First-principles data

Zr3Ti3Pb2B [P-62m]
functional: DFT-r2SCAN
total magnetic moment per atom: 0.00 μ_B/atom

Zn4PSeSBr [I-4]
functional: DFT-HSE06
total magnetic moment per atom: 0.00 μ_B/atom

Ni7CoNSe15 [Cm]
functional: DFT-r2SCAN
crystallographic density Dx: 6.49 g/cm3
formation energy ΔEcp relative to the most competing phases: 124 meV/atom
crystal binding energy relative to isolated atoms: 3.53 eV atom⁻¹
total density of states (TDOS) at EF: 0.14 per eV per atom

pyrochlore neodymium zirconate, (211) surface
functional: DFT-r2SCAN
adsorption energy of NH3 calculated with this run's functional: -1.48 eV

YCrWO6 [Pna21]
functional: DFT-r2SCAN
calculated bandgap: 1.92 eV

Rb3Ca2F7 [I4/mmm]
functional: DFT-HSE06
calculated bandgap: 8.31 eV

TbLu3Br6 [C2/m]
functional: r2SCAN+rVV10
particle elongation (Gibbs–Wulff construction): 5.41
particle flatness (Wulff model): 1.17
fraction of the Wulff shape covered by the predominant {hkl} family: 38 %
average surface energy of the equilibrium crystal shape: 0.18 J m-2
formation energy of a 5 nm nanoparticle: -1.604 eV atom⁻¹
Wulff shape sphericity Ψ: 0.67

Hf6Ge7Se7 [P4/nmm]
functional: r2SCAN+rVV10
particle flatness (Wulff model): 3.05
fraction of the Wulff shape covered by the predominant {hkl} family: 60 %
average surface energy of the equilibrium crystal shape: 0.73 J m-2
formation energy of a 5 nm nanoparticle: -0.836 eV atom⁻¹
Wulff shape sphericity Ψ: 0.75